Computed values

Task: estimate the ωB97M-V without VV10//ωB97X-D3(BJ) result for gaseous HfF2(NH3) (name: amminedifluorohafnium) (remark: not checked against measurements; the spin-orbit correction may lower a closed shell slightly too much).
Answer: mean static electronic polarizability 14.1 Å³

Q: What does ωB97M-V without VV10//ωB97X-D3(BJ) give for gaseous Ru(MeCp) (name: (methylcyclopentadienyl)ruthenium) (remark: not checked against measurements)?
A: The mean static electronic polarizability is 15.6 Å³.

Q: What does ωB97M-V without VV10//ωB97X-D3(BJ) give for gaseous TiClBr (name: bromochlorotitanium) (remark: not checked against measurements)?
A: The mean static electronic polarizability is 10.8 Å³.

Task: estimate the ωB97M-V without VV10//ωB97X-D3(BJ) result for gaseous Zr(O)H (name: hydridooxozirconium) (remark: not checked against measurements).
Answer: mean static electronic polarizability 14.7 Å³

Task: estimate the ωB97M-V without VV10//ωB97X-D3(BJ) result for gaseous MoF5 (name: molybdenum pentafluoride) (remark: not checked against measurements).
Answer: mean static electronic polarizability 6.38 Å³

Q: What does ωB97M-V without VV10//ωB97X-D3(BJ) give for gaseous ZrOCl2 (name: dichlorooxozirconium) (remark: not checked against measurements)?
A: The mean static electronic polarizability is 9.97 Å³.

Task: estimate the ωB97M-V without VV10//ωB97X-D3(BJ) result for gaseous B(NCO)3 (name: tris(isocyanato)borane) (remark: not checked against measurements).
Answer: mean static electronic polarizability 11.7 Å³

Task: estimate the ωB97M-V without VV10//ωB97X-D3(BJ) result for gaseous ZrMe3 (name: trimethylzirconium) (remark: not checked against measurements).
Answer: mean static electronic polarizability 14.9 Å³

Q: What does ωB97M-V without VV10//ωB97X-D3(BJ) give for gaseous ScI2(OH) (name: hydroxodiiodoscandium) (remark: not checked against measurements)?
A: The mean static electronic polarizability is 16.4 Å³.

Q: What does ωB97M-V without VV10//ωB97X-D3(BJ) give for gaseous HfCl2(OMe) (name: dichloro(methoxo)hafnium) (remark: not checked against measurements)?
A: The mean static electronic polarizability is 13.6 Å³.

Task: estimate the ωB97M-V without VV10//ωB97X-D3(BJ) result for gaseous Pd(allyl)2 (name: bis(allyl)palladium) (remark: not checked against measurements).
Answer: mean static electronic polarizability 16.4 Å³

Q: What does ωB97M-V without VV10//ωB97X-D3(BJ) give for gaseous AsO2H (name: hydridodioxoarsenic) (remark: not checked against measurements)?
A: The mean static electronic polarizability is 5.20 Å³.

Q: What does ωB97M-V without VV10//ωB97X-D3(BJ) give for gaseous HfS2 (name: hafnium disulfide) (remark: not checked against measurements)?
A: The mean static electronic polarizability is 13.7 Å³.

Q: What does ωB97M-V without VV10//ωB97X-D3(BJ) give for gaseous HI (name: hydrogen iodide) (remark: not checked against measurements)?
A: The mean static electronic polarizability is 5.32 Å³.

Task: estimate the ωB97M-V without VV10//ωB97X-D3(BJ) result for gaseous RuEt(CO) (name: carbonyl(ethyl)ruthenium) (remark: not checked against measurements).
Answer: mean static electronic polarizability 11.9 Å³

Task: estimate the ωB97M-V without VV10//ωB97X-D3(BJ) result for gaseous SbH2(NMe2) (name: (dimethylamido)dihydridoantimony) (remark: not checked against measurements).
Answer: mean static electronic polarizability 11.7 Å³

Q: What does ωB97M-V without VV10//ωB97X-D3(BJ) give for gaseous InBr3(CO) (name: tribromo(carbonyl)indium) (remark: not checked against measurements)?
A: The mean static electronic polarizability is 17.1 Å³.

Q: What does ωB97M-V without VV10//ωB97X-D3(BJ) give for gaseous Mo(CO)3(PMe3) (name: tricarbonyl(trimethylphosphine)molybdenum) (remark: not checked against measurements)?
A: The mean static electronic polarizability is 23.4 Å³.

Task: estimate the ωB97M-V without VV10//ωB97X-D3(BJ) result for gaseous InCl2(NH2) (name: amidodichloroindium) (remark: not checked against measurements).
Answer: mean static electronic polarizability 10.7 Å³

Q: What does ωB97M-V without VV10//ωB97X-D3(BJ) give for gaseous Ir(NMe2)2 (name: bis(dimethylamido)iridium) (remark: not checked against measurements)?
A: The mean static electronic polarizability is 19.1 Å³.

Task: estimate the ωB97M-V without VV10//ωB97X-D3(BJ) result for gaseous IrF2 (name: iridium difluoride) (remark: not checked against measurements).
Answer: mean static electronic polarizability 4.98 Å³

Task: estimate the ωB97M-V without VV10//ωB97X-D3(BJ) result for gaseous LaO(OH) (name: hydroxooxolanthanum) (remark: not checked against measurements).
Answer: mean static electronic polarizability 6.98 Å³

Q: What does ωB97M-V without VV10//ωB97X-D3(BJ) give for gaseous AlH(iBu) (name: hydrido(isobutyl)aluminium) (remark: not checked against measurements)?
A: The mean static electronic polarizability is 13.7 Å³.

Task: estimate the ωB97M-V without VV10//ωB97X-D3(BJ) result for gaseous ReBr3 (name: rhenium tribromide) (remark: not checked against measurements).
Answer: mean static electronic polarizability 16.1 Å³

Q: What does ωB97M-V without VV10//ωB97X-D3(BJ) give for gaseous InBr3(NHMe2) (name: tribromo(dimethylamine)indium) (remark: not checked against measurements)?
A: The mean static electronic polarizability is 20.2 Å³.

Task: estimate the ωB97M-V without VV10//ωB97X-D3(BJ) result for gaseous SiH(OH)3 (name: trihydroxysilane) (remark: not checked against measurements).
Answer: mean static electronic polarizability 5.58 Å³

Task: estimate the ωB97M-V without VV10//ωB97X-D3(BJ) result for gaseous SiBrI (name: bromoiodosilylene) (remark: not checked against measurements).
Answer: mean static electronic polarizability 13.3 Å³

Q: What does ωB97M-V without VV10//ωB97X-D3(BJ) give for gaseous RuI(CO)3 (name: tricarbonyliodoruthenium) (remark: not checked against measurements)?
A: The mean static electronic polarizability is 17.9 Å³.

Task: estimate the ωB97M-V without VV10//ωB97X-D3(BJ) result for gaseous SeH(NCO) (name: hydrido(isocyanato)selenium) (remark: not checked against measurements).
Answer: mean static electronic polarizability 7.51 Å³

Task: estimate the ωB97M-V without VV10//ωB97X-D3(BJ) result for gaseous WOF2 (name: difluorooxotungsten) (remark: not checked against measurements).
Answer: mean static electronic polarizability 6.58 Å³

Q: What does ωB97M-V without VV10//ωB97X-D3(BJ) give for gaseous TiCl(OH)3 (name: chlorotrihydroxotitanium) (remark: not checked against measurements)?
A: The mean static electronic polarizability is 9.49 Å³.

Task: estimate the ωB97M-V without VV10//ωB97X-D3(BJ) result for gaseous Sc(NH2) (name: amidoscandium) (remark: not checked against measurements).
Answer: mean static electronic polarizability 17.1 Å³